Calculated properties

Formula; Symmetry; Method; Sr 4d PDOS at EF (states/eV/Sr atom); Pt 5d PDOS at EF (states/eV/Pt atom); Rh 4d PDOS at EF (states/eV/Rh atom); N 2p PDOS at EF (states/eV/N atom)
strontium platinum rhodium nitride Sr2PtRhN2; No. 47; r²SCAN; 0.14; 0.34; 0.48; 0.28